Simulation summary

tetragonal CuSmCaO3Cl (P4/nmm) by r²SCAN+U → Cu quadrupolar coupling constant CQ (absolute value) 40.8 MHz, highest pure quadrupole resonance frequency of copper 20.4 MHz, Vzz at the Cl nucleus 0.122 ×10²¹ V/m², asymmetry parameter of the electric field gradient at Cl 0.00, Cl quadrupolar coupling constant CQ (absolute value) 0.242 MHz, highest pure quadrupole resonance frequency of chlorine 0.121 MHz
tetragonal AlZn2MgBa (I4mm) by r2SCAN → Mg quadrupolar coupling constant CQ (absolute value) 1.50 MHz, highest pure quadrupole resonance frequency of magnesium 0.450 MHz, Vzz at the Zn nucleus 3.34 ×10²¹ V/m², asymmetry parameter of the electric field gradient at Zn 0.41, Zn quadrupolar coupling constant CQ (absolute value) 9.86 MHz, highest pure quadrupole resonance frequency of zinc 2.87 MHz
MgZn2O3 (P-3m1) by r2SCAN → Zn quadrupolar coupling constant CQ (absolute value) 0.674 MHz, highest pure quadrupole resonance frequency of zinc 0.202 MHz
tetragonal Pt2Mg4La (P4_2/mnm) by r2SCAN → Mg quadrupolar coupling constant CQ (absolute value) 8.69 MHz, highest pure quadrupole resonance frequency of magnesium 2.51 MHz
ScPt2Zn4 (P42/mnm) by r2SCAN → Zn quadrupolar coupling constant CQ (absolute value) 17.0 MHz, highest pure quadrupole resonance frequency of zinc 5.05 MHz
ScVPt6 (P4/mmm) by r2SCAN → V quadrupolar coupling constant CQ (absolute value) 3.85 MHz, highest pure quadrupole resonance frequency of vanadium 0.826 MHz
orthorhombic CrSrN3 (Cmcm) by r2SCAN → Cr quadrupolar coupling constant CQ (absolute value) 8.46 MHz, highest pure quadrupole resonance frequency of chromium 4.25 MHz
orthorhombic NaNO2 (Imm2) by r2SCAN → N quadrupolar coupling constant CQ (absolute value) 6.02 MHz, highest pure quadrupole resonance frequency of nitrogen 5.06 MHz, Vzz at the O nucleus -19.7 ×10²¹ V/m², asymmetry parameter of the electric field gradient at O 0.55, O quadrupolar coupling constant CQ (absolute value) 12.2 MHz, highest pure quadrupole resonance frequency of oxygen 3.48 MHz
rhombohedral Pd2V2C (R-3m) by r2SCAN → Pd quadrupolar coupling constant CQ (absolute value) 151 MHz, highest pure quadrupole resonance frequency of palladium 45.4 MHz, Vzz at the C nucleus 0.41 ×10²¹ V/m², asymmetry parameter of the electric field gradient at C 0.00
RbPrS2 (R-3m) by r²SCAN+rVV10 → S quadrupolar coupling constant CQ (absolute value) 0.139 MHz, highest pure quadrupole resonance frequency of sulfur 0.069 MHz
cubic RhMn4Nb (F-43m) by r2SCAN → Mn quadrupolar coupling constant CQ (absolute value) 11.5 MHz, highest pure quadrupole resonance frequency of manganese 3.31 MHz, Vzz at the Rh nucleus 0.40 ×10²¹ V/m², asymmetry parameter of the electric field gradient at Rh 0.00
Ba4AlNbO8 (Cmmm) by r2SCAN → Nb quadrupolar coupling constant CQ (absolute value) 7.99 MHz, highest pure quadrupole resonance frequency of niobium 1.33 MHz
tetragonal Ga2CaTe4 (I422) by r²SCAN+rVV10 → Ga quadrupolar coupling constant CQ (absolute value) 4.31 MHz, highest pure quadrupole resonance frequency of gallium 2.19 MHz, Vzz at the Te nucleus -34.1 ×10²¹ V/m², asymmetry parameter of the electric field gradient at Te 0.38
monoclinic VSbF2 (C2/m) by r²SCAN+U+rVV10 → Sb quadrupolar coupling constant CQ (absolute value) 231 MHz, highest pure quadrupole resonance frequency of antimony 69.0 MHz, Vzz at the F nucleus -3.88 ×10²¹ V/m², asymmetry parameter of the electric field gradient at F 0.17
ScNbCo2Bi2 (Pmn21) by r2SCAN → Nb quadrupolar coupling constant CQ (absolute value) 9.10 MHz, highest pure quadrupole resonance frequency of niobium 1.49 MHz
rhombohedral RhLaBa (R-3m) by r²SCAN+rVV10 → La quadrupolar coupling constant CQ (absolute value) 17.1 MHz, highest pure quadrupole resonance frequency of lanthanum 3.66 MHz, Vzz at the Rh nucleus -2.03 ×10²¹ V/m², asymmetry parameter of the electric field gradient at Rh 0.00